First-principles data

Compound; Symmetry; System; observed; Theory; Remark; net spin moment [μ_B/atom]
MgV2Rh3; P4/mmm; on the lattice of MgTi2Rh3; -; optB88-vdW; -; 0.43
VMo2S5Se; P3m1; on the lattice of WMo2S5Se; -; rVV10; -; 0.09
MnFe2Ni; R-3m; -; -; LDA (VWN); doubtful; 0.84
ThCr2Si2-type LaCo2P2; I4/mmm; -; saturation moment per atom 0.156 μB (tetragonal, magnetic measurement); r2SCAN; -; 0.26
FeAlO4; P2_1/c; -; -; PBEsol; not the ground state; 0.50
MnC2N2S2; P-1; -; -; HSE06; -; 0.00
Hf2VPt; Fm-3m; -; -; r2SCAN+D3(BJ); -; 0.34
MgVO3; Cmcm; -; -; HSE06; -; 0.20
Sr2AlFeO6; Fm-3m; -; -; TPSS; not the ground state; 0.30
iron thiogallate; P-42m; -; -; PBEsol; not the ground state; 0.57
infinite-layer CaFeO2; P4/mmm; -; -; r2SCAN+SOC; -; 0.88
MgFe2O3; C2/m; at 1.5 GPa; -; r2SCAN; not the ground state; 0.00
MnRhPtIn; F-43m; -; -; r2SCAN-L; -; 1.21
VAu5; P2/m; +1.5% biaxial strain in the (001) plane; -; r2SCAN; -; 0.00
LaMn2AlGaSi; P4mm; -; -; PBEsol; -; 0.22
Heusler Co2MnGa; Fm-3m; -1% biaxial strain in the (111) plane; unstrained Co2MnGa (Fm-3m): saturation moment per atom 1.02 μB; r2SCAN; -; 1.08